Calculated properties

Task: estimate the r2SCAN, with independent particles result for Ba5Nb5O14 in P2/m.
Answer: film k at 248 nm 0.66 and film refractive index at 248 nm 2.62